DFT results

Si$_{2}$TaZr (space group Pmmm)
functional: PW91
DOS within ~0.2 eV of E$_{F}$: 0.528 states/eV per atom
average electron speed at the Fermi level: 5.686 10⁵ m/s

C$_{3}$GeSi$_{4}$ (space group P$\bar{4}$3m)
functional: DFT-PBE
unit-cell parameter a: 4.696 Å
ρ: 3.543 g/cm^3
average nearest-neighbour interatomic distance: 2.009 Å
minimum distance from Ge to its nearest neighbors: 2.224 Å
longest Ge–X distance (X = first-shell neighbor): 2.224 Å

S$_{2}$Se$_{2}$SnZr (space group P3m1)
functional: DFT (LDA)
volume: 22.7 Å³/atom

O$_{3}$PdSSc$_{2}$ (space group P$\bar{6}$m2), on the lattice of Sc2CuO3S
functional: DFT-PBEsol
computed band gap: 0.00 eV

Cd2Ge (space group Fm-3m)
functional: PET-OMat-S (machine-learned potential)
ΔH$_{f}$: 0.11 eV atom⁻¹

PbFe2SnO6 (space group R3), -2.4% uniaxial strain along [0001], other dimensions held
functional: DFT-PBEsol
magnetic moment per atom: 0.00 μB per atom

Al$_{2}$AuBaNi (space group P4/nmm)
functional: DFT-PBE
unit-cell parameter a: 4.577 Å
lattice parameter c: 10.15 Å

SSb$_{2}$Te$_{2}$, nanosheet, +0.75% biaxial strain in its plane
functional: DFT-PBEsol
average nearest-neighbour interatomic distance: 2.892 Å
distance between the outermost atomic planes: 7.039 Å
minimum distance from Sb to its nearest neighbors: 2.692 Å
longest Sb–X distance (X = first-shell neighbor): 3.133 Å

ordered ZnS$_{0.5}$Se$_{0.5}$ (space group P$\bar{4}$m2)
functional: PET-MAD-S 1.6+D3(BJ) (machine-learned potential)
volume: 20.8 Å³/atom

O$_{4}$Pb$_{2}$Ti (space group I4/mmm)
functional: DFT-PBEsol
softest optical mode frequency at q = 0 (negative if unstable): -110.9 cm⁻¹
mean electronic dielectric constant ε$_{∞}$: 8.601

BaFNZn (space group P4/nmm)
functional: DFT-PBE
ΔH$_{f}$: -1.48 eV atom⁻¹

CrLu$_{3}$O$_{8}$Pb (space group Cmcm)
functional: DFT-r2SCAN
largest local magnetic moment (spin contribution): 1.020 μ_B

Ga$_{5}$InN$_{6}$ (space group Cm)
functional: DFT (LDA)
volume: 11.8 Å³/atom

CuOScTe (space group Pmm2)
functional: DFT-PBEsol
volume: 17.7 Å³/atom

KCuBrI (space group R3m), at 1.5 GPa
functional: MACE-MPA-0 (machine-learned potential)
volume: 29.2 Å³/atom

Ba$_{3}$O$_{9}$TaTi$_{2}$ (space group P4/mmm)
functional: DFT-PBEsol
magnetic moment per atom: 0.00 μB per atom